First-principles data

rhombohedral GeP (No. 166) was studied in r2SCAN+rVV10, where its Ge 4s projected DOS at the Fermi level (states/eV per Ge atom) equals 0.015, its Ge 4p projected DOS at the Fermi level (states/eV per Ge atom) equals 0.007 and its P 3p projected DOS at the Fermi level (states/eV per P atom) equals 0.036.

Within DFT (r2SCAN), monoclinic Ba<sub>3</sub>PdZn<sub>3</sub> (No. 12) is found to have an avg. Bader charge (Ba) of 1.06 e, an avg. Bader charge (Pd) of -1.11 e and an avg. Bader charge (Zn) of -0.69 e.